Within LDA, MgLi6Zn in P4/mmm (remark: doubtful: it includes the strain energy of another functional's geometry) is found to have a formation energy of 0.0 eV per atom.

Within LDA, L12 MgAg3 is found to have a formation energy of -0.2 eV per atom.

ordered Mg0.75Zn0.25S0.25Se0.75 in R3m was studied in PET-OMat-S (machine-learned potential), where its formation energy equals -1.1 eV per atom.

Ta3Ti2C3Si2 in R3m was studied in PBE (remark: doubtful: it includes the strain energy of another functional's geometry), where its formation energy equals -0.6 eV per atom.

ordered NbSe1.5Te0.5 in P3m1 was studied in PBE (remark: doubtful: it includes the strain energy of another functional's geometry), where its formation energy equals -0.7 eV per atom.

Within PBEsol, TiSi3O8 in I-42d (I212121 order) is found to have a formation energy of -2.9 eV per atom.

CuFeSe2 in R-3m (started as C2/m) was studied in r2SCAN (remark: doubtful: it includes the strain energy of another functional's geometry), where its formation energy equals -0.1 eV per atom.

Within PBE, ScBiFe2O6 in R3 is found to have a formation energy of -1.8 eV per atom.

MgCuAsCl in I-4m2 was studied in PET-MAD-S 1.6 (machine-learned potential), where its formation energy equals -0.6 eV per atom.

Within revPBE, PbGeCO in R3m (remark: doubtful: it includes the strain energy of another functional's geometry) is found to have a formation energy of 0.4 eV per atom.

Within LDA, Sr3CuFe2O6 in P4/mmm is found to have a formation energy of -2.2 eV per atom.

Within PBE, ordered AlP0.5As0.5 in Cm is found to have a formation energy of -0.6 eV per atom.